Calculated properties

Scandium at the hafnium position adjacent to magnesium at the hafnium position in HfZrO<sub>4</sub> in Pc (polar orthorhombic phase, Hf and Zr in alternate (001) planes, charge -1, atom: Sc with 7 O at 2.10 to 2.37 Å, part of the defect) was studied in r2SCAN ΔSCF (remark: such values missed their lab check, which had only other elements), where its Sc 2p binding energy minus that of scandium substituting for hafnium in charge state -1 equals 0.04 eV, its Sc 2p initial-state CLS vs. Sc_Hf (q = -1) equals 0.06 eV and its final-state relaxation contribution to the Sc 2p BE shift (reference: Sc on the Hf sublattice at charge -1) equals -0.02 eV.
A vacancy of O next to interstitial H in cubic Sc2O3 in Ia-3 (charge -1, atom: Sc with 1 H at 1.99 Å and 5 O at 2.08 to 2.26 Å, 2.0 Å from the defect) was studied in r2SCAN ΔSCF (remark: such values missed their lab check, which had only other elements), where its Sc 2p XPS chemical shift vs. the equivalent site in the defect-free crystal equals -1.64 eV, its Sc 2p BE shift referenced to the mean over Sc sites in the pristine host equals -1.66 eV, its initial-state component of the scandium 2p XPS chemical shift, referenced to the same crystallographic site in the defect-free host equals -0.55 eV and its screening contribution to the Sc 2p binding-energy shift with respect to the corresponding site in the pristine crystal equals -1.09 eV.